DFT-PBEsol gives Nb2Mn3Ge (R-3m) a density of states within about 0.4 eV of the Fermi level of 1.059 states/eV per atom, a spin polarisation near the Fermi level of 43.05 % and a largest spin moment on one atom of 1.055 μB.

BEEF-vdW predicts that the neutral Au vacancy (VAu) (site 1 of 5) in hexagonal PtAu15 (No. 187) (32-atom supercell) has a density of states within about 0.4 eV of the Fermi level of 0.302 states/eV per atom.

MS-B86bl predicts that a substitutional Au impurity at the Ir site (AuIr) (next to 10 Ir and 2 Ti) in cubic TiIr7 (No. 225) (substituted fraction x = 1/28) has a density of states within about 0.4 eV of the Fermi level of 0.733 states/eV per atom.

DFT (r2SCAN) gives a neutral Mo vacancy (next to 3 C and 3 N) in TiMo3C2N2 (P-6m2) (32-atom cell) a density of states within about 0.4 eV of the Fermi level of 0.386 states/eV per atom.

N12 gives tetragonal HfRhNi2 (No. 123) a density of states within about 0.4 eV of the Fermi level of 0.917 states/eV per atom, a spin polarisation near the Fermi level of -1.48 % and a largest spin moment on one atom of 0.020 μB.

r2SCAN-L gives Sb8Te3 (C2/m) a density of states within about 0.4 eV of the Fermi level of 0.171 states/eV per atom.

r2SCAN+D3(BJ)-ATM+SOC predicts that a substitutional P impurity at the Se site (PSe) (site 2 of 2) in hexagonal NbSe2 (No. 194) (substituted fraction x = 1/32) (remark: doubtful: the cells may differ in a second way, such as a distortion that only some of them made, so their differences needn't come from the stated change) has a density of states within about 0.4 eV of the Fermi level of 0.580 states/eV per atom.

DFT (r2SCAN) predicts that a substitutional Ta impurity at the Zr site (TaZr) (site 2 of 3) in trigonal Zr3W3Al2C4 (No. 156) (substituted fraction x = 1/12) has a density of states within about 0.4 eV of the Fermi level of 0.396 states/eV per atom.

r2SCAN+SOC predicts that cubic Mg2LaAg (No. 216) has a density of states within about 0.4 eV of the Fermi level of 0.581 states/eV per atom.

DFT (LDA) gives hexagonal W2N3 (No. 194) a density of states within about 0.4 eV of the Fermi level of 0.412 states/eV per atom.

r2SCAN+SOC predicts that a neutral Ag vacancy in Sr3Ag2 (R-3) (30-atom cell) has a density of states within about 0.4 eV of the Fermi level of 0.744 states/eV per atom.

optB86b-vdW gives NiAs-type TiSe (P63/mmc) a density of states within about 0.4 eV of the Fermi level of 0.717 states/eV per atom.

hybrid DFT (HSE06) predicts that a substitutional Zr impurity at the vanadium site (Zr_{V}) (next to 8 V) in cubic V7Co (No. 229) (substituted fraction x = 1/28) has a density of states within about 0.4 eV of the Fermi level of 0.888 states/eV per atom.

DFT-PBEsol predicts that a substitutional Sb impurity at the Te site (SbTe) in tetragonal Ba2AuTe2F2 (No. 115) (substituted fraction x = 1/8) has a density of states within about 0.4 eV of the Fermi level of 0.404 states/eV per atom.

optB88-vdW predicts that monoclinic LaPd5Ge2 (No. 12) has a density of states within about 0.4 eV of the Fermi level of 0.495 states/eV per atom.

DFT-PBEsol gives a substitutional Cd impurity at the In site (CdIn) (9-fold site) in tetragonal AgIn5 (No. 140) (substituted fraction x = 1/20) a density of states within about 0.4 eV of the Fermi level of 0.358 states/eV per atom.

DFT-PBEsol predicts that tetragonal Sc3AlGe2Se2 (No. 139) has a density of states within about 0.4 eV of the Fermi level of 0.312 states/eV per atom, a shear modulus (Hill average) of 45.12 GPa, a Young's modulus (Hill average) of 114.5 GPa, an energy of mixing from Sc2GeSe and Al2GeSe in the P4/mmm structure of 56.63 meV/atom, a Poisson's ratio (Hill average) of 0.270 and a longitudinal speed of sound in a polycrystal of 5.422 km/s.

DFT (r2SCAN) predicts that a substitutional Zn impurity at the Mg site (ZnMg) (site 5 of 5) in monoclinic Mg5In (No. 5) (substituted fraction x = 1/50) has a density of states within about 0.4 eV of the Fermi level of 0.377 states/eV per atom.

DFT-PBEsol predicts that a neutral La vacancy (next to 6 S) in La3SeS2 (P-3m1) (24-atom cell) has a density of states within about 0.4 eV of the Fermi level of 0.496 states/eV per atom.

DFT (r2SCAN) predicts that a substitutional Fe impurity at the Ru site (FeRu) in tetragonal Ta2W2Ru (No. 139) (substituted fraction x = 1/5) has a density of states within about 0.4 eV of the Fermi level of 0.466 states/eV per atom, a spin polarisation near the Fermi level of 8.45 %, a net spin moment of the cell of 1.897 μB and a largest spin moment on one atom of 2.215 μB.

DFT (r2SCAN) gives monoclinic WSi7GeC7 (No. 8) (two solute atoms far from each other) a density of states within about 0.4 eV of the Fermi level of 0.187 states/eV per atom.

hybrid DFT (HSE06) gives a substitutional N impurity at the C site (NC) (site 5 of 6) in trigonal Ta3MoSi2C6 (No. 156) (substituted fraction x = 1/24) (remark: doubtful: the cell isn't fully relaxed) a density of states within about 0.4 eV of the Fermi level of 0.307 states/eV per atom.

hybrid DFT (HSE06) gives a neutral Li interstitial in Ag2CuInS4 (I-4) (32-atom cell) a density of states within about 0.4 eV of the Fermi level of 0.506 states/eV per atom.

BEEF-vdW gives monoclinic Ta3Te2Se4 (No. 8) a density of states within about 0.4 eV of the Fermi level of 0.395 states/eV per atom and an energy of mixing from TaTe2 and TaSe2 in the C2/m structure of 1.017 meV/atom.